First-principles data

With PBEsol on HSE06 geometries, we obtain for interstitial Ir in diamond cubic Si (Fd-3m) (charge 0, spin 1/2, about Cs symmetry, nucleus: Si with 4 Si at 2.36 to 2.37 Å, 5.95 Å from the atom with the most spin, mean of 2 alike) (remark: the isotropic part lacks core polarization) a ²⁹Si isotropic hf coupling (Axx + Ayy + Azz)/3 of -9.88 MHz and an anisotropic HF interaction constant b for ²⁹Si (defined by A∥ = a + 2b) of -1.99 MHz.